Computed values

r2SCAN+rVV10 run on Ta_3 on bare wz-ZnO(10-10), putative global minimum, including any reaction with the surface (remark: may include a change of the surface itself; an atom lies within the surface; it reacts with the surface, and a lower structure may well be missing) finished: cluster net charge from Bader analysis = 8.41 e